Simulation summary

Calculations on Sc6CN2 in C2/m, #12 with DFT (PBEsol) yield a formation energy per atom of -1.11 eV per atom.